When the interface of InxAl1−xP (x = 0.3125) with InxGa1−xP (x = 0.3125), coherently strained to (001)-oriented GaAs0.6875P0.3125 is calculated with HSE06 with spin–orbit coupling, the electron barrier from the first layer into the second is 0.284 eV, the hole barrier from the first layer into the second is -0.346 eV, the calculated first layer's gap is 2.19 eV and the calculated second layer's gap is 2.13 eV.

We ran HSE06 with spin–orbit coupling on the interface of ZnTe with MgSe1−xTex (x = 0.6875), coherently strained to (001)-oriented MgSe0.3125Te0.6875 and found that its electron barrier from the first layer into the second is 0.188 eV, its hole barrier from the first layer into the second is 0.889 eV, its calculated first layer's gap is 1.73 eV and its calculated second layer's gap is 2.81 eV.

When the interface of AlxGa1−xN (x = 0.1875) with InxGa1−xN (x = 0.0625), coherently strained to (10−10)-oriented Al0.1875Ga0.8125N is calculated with HSE06 with spin–orbit coupling, the electron barrier from the first layer into the second is -0.353 eV, the calculated first layer's gap is 3.62 eV and the calculated second layer's gap is 3.04 eV.

When the interface of NaNbO3 with CaZrxGe1−xO3 (x = 0.5), coherently strained to (001)-oriented KSbO3 is calculated with a dielectric-dependent hybrid with spin–orbit coupling (remark: this method failed a lab check: barrier for electrons), the electron barrier from the first layer into the second is 2.57 eV.

We ran HSE06 with spin–orbit coupling on the interface of AlxGa1−xN (x = 0.125) with AlN, coherently strained to (0001)-oriented AlN and found that its electron barrier from the first layer into the second is 1.27 eV, its calculated first layer's gap is 3.58 eV and its calculated second layer's gap is 5.64 eV.

When AlP0.5625Sb0.4375/MgS0.625Te0.375 on InP(110) is calculated with HSE06 with spin–orbit coupling (remark: this method failed a lab check: barrier for electrons), the electron barrier from the first layer into the second is 0.268 eV.

We ran HSE06 with spin–orbit coupling on Al0.1875Ga0.8125N/Al0.375Ga0.625N on Al0.1875Ga0.8125N(0001) and found that its electron barrier from the first layer into the second is 0.207 eV, its calculated first layer's gap is 3.60 eV and its calculated second layer's gap is 3.96 eV.

We ran HSE06 with spin–orbit coupling on the interface of GaAs1−xPx (x = 0.3125) with Al0.0625Ga0.9375As0.5625P0.4375, coherently strained to (110)-oriented AlAs0.625P0.375 and found that its electron barrier from the first layer into the second is 0.0876 eV, its hole barrier from the first layer into the second is 0.0900 eV, its calculated first layer's gap is 1.70 eV and its calculated second layer's gap is 1.88 eV.

When the interface of In0.8125Al0.0625Ga0.125Sb with In0.8125Al0.0625Ga0.125As0.4375Sb0.5625, coherently strained to (001)-oriented In0.8125Al0.0625Ga0.125As0.4375Sb0.5625 is calculated with HSE06 with spin–orbit coupling, the electron barrier from the first layer into the second is -0.373 eV, the hole barrier from the first layer into the second is 0.317 eV, the calculated first layer's gap is 0.232 eV and the calculated second layer's gap is 0.175 eV.

We ran HSE06 with spin–orbit coupling on the interface of ZnO with MgxZn1−xO (x = 0.375), coherently strained to (10−10)-oriented Mg0.375Zn0.625O and found that its electron barrier from the first layer into the second is 0.483 eV, its calculated first layer's gap is 2.47 eV and its calculated second layer's gap is 3.31 eV.

When the interface of Ge with Si1−xGex (x = 0.5), coherently strained to (001)-oriented Ge0.875Sn0.125 is calculated with HSE06 with spin–orbit coupling, the electron barrier from the first layer into the second is -0.311 eV, the hole barrier from the first layer into the second is 0.241 eV, the calculated first layer's gap is 0.401 eV and the calculated second layer's gap is 0.331 eV.

When the interface of In0.25Al0.1875Ga0.5625As with Al0.625Ga0.375As0.75Sb0.25, coherently strained to (001)-oriented GaAs is calculated with HSE06 with spin–orbit coupling, the electron barrier from the first layer into the second is 0.279 eV, the hole barrier from the first layer into the second is -0.124 eV, the calculated first layer's gap is 1.26 eV and the calculated second layer's gap is 1.42 eV.

When the interface of Ge with Si1−xGex (x = 0.90625), coherently strained to (110)-oriented Ge is calculated with HSE06 with spin–orbit coupling, the electron barrier from the first layer into the second is -0.0364 eV, the hole barrier from the first layer into the second is 0.0692 eV, the calculated first layer's gap is 0.716 eV and the calculated second layer's gap is 0.749 eV.

When the interface of LaScO3 with BaSnO3, coherently strained to (001)-oriented BaSnO3 is calculated with a dielectric-dependent hybrid with spin–orbit coupling (remark: this method failed a lab check: barrier for electrons), the electron barrier from the first layer into the second is -3.51 eV.

When the interface of In0.125Al0.6875Ga0.1875P with Al0.875Ga0.125As0.75P0.25, coherently strained to (001)-oriented In0.25Ga0.75P is calculated with HSE06 with spin–orbit coupling, the electron barrier from the first layer into the second is 0.0767 eV, the hole barrier from the first layer into the second is -0.317 eV, the calculated first layer's gap is 2.14 eV and the calculated second layer's gap is 1.90 eV.

When the interface of Si1−xSnx (x = 0.03125) with Si1−xGex (x = 0.5), coherently strained to (001)-oriented Si0.84375Ge0.15625 is calculated with HSE06 with spin–orbit coupling, the electron barrier from the first layer into the second is 0.213 eV, the hole barrier from the first layer into the second is -0.381 eV, the calculated first layer's gap is 1.03 eV and the calculated second layer's gap is 0.858 eV.

When β-AlIn0.5Ga0.5O3/β-Al0.5In0.5GaO3 on β-Al0.25In0.5Ga1.25O3(010) is calculated with a dielectric-dependent hybrid with spin–orbit coupling, the electron barrier from the first layer into the second is -0.165 eV, the calculated first layer's gap is 5.04 eV and the calculated second layer's gap is 4.66 eV.

When the interface of GaN with InxGa1−xN (x = 0.25), coherently strained to (0001)-oriented In0.25Ga0.75N is calculated with HSE06 with spin–orbit coupling, the electron barrier from the first layer into the second is -0.497 eV, the calculated first layer's gap is 2.83 eV and the calculated second layer's gap is 2.26 eV.

When In0.5Ga0.5Sb/In0.4375Ga0.5625Sb on GaSb(001) is calculated with HSE06 with spin–orbit coupling, the electron barrier from the first layer into the second is -0.0175 eV, the hole barrier from the first layer into the second is 0.0159 eV, the calculated first layer's gap is 0.328 eV and the calculated second layer's gap is 0.326 eV.

We ran HSE06 with spin–orbit coupling on the interface of InxGa1−xAs (x = 0.3125) with AlxGa1−xAs (x = 0.9375), coherently strained to (001)-oriented GaAs and found that its electron barrier from the first layer into the second is 0.437 eV, its hole barrier from the first layer into the second is 0.653 eV, its calculated first layer's gap is 0.878 eV and its calculated second layer's gap is 1.97 eV.

When the interface of MgS1−xTex (x = 0.1875) with CdS1−xTex (x = 0.125), coherently strained to (001)-oriented InP is calculated with HSE06 with spin–orbit coupling, the electron barrier from the first layer into the second is -1.40 eV, the hole barrier from the first layer into the second is -0.251 eV, the calculated first layer's gap is 3.28 eV and the calculated second layer's gap is 1.63 eV.

When the interface of AlAs1−xSbx (x = 0.8125) with GaSb, coherently strained to (110)-oriented GaSb is calculated with HSE06 with spin–orbit coupling, the electron barrier from the first layer into the second is -0.352 eV, the hole barrier from the first layer into the second is -0.544 eV, the calculated first layer's gap is 1.49 eV and the calculated second layer's gap is 0.593 eV.

When the interface of Si1−xGex (x = 0.46875) with Si, coherently strained to (001)-oriented Si is calculated with HSE06 with spin–orbit coupling, the electron barrier from the first layer into the second is -0.165 eV, the hole barrier from the first layer into the second is 0.489 eV, the calculated first layer's gap is 0.799 eV and the calculated second layer's gap is 1.12 eV.

We ran HSE06 with spin–orbit coupling on the interface of AlSb with AlxGa1−xSb (x = 0.0625), coherently strained to (001)-oriented GaSb and found that its electron barrier from the first layer into the second is -0.401 eV, its hole barrier from the first layer into the second is -0.415 eV, its calculated first layer's gap is 1.46 eV and its calculated second layer's gap is 0.640 eV.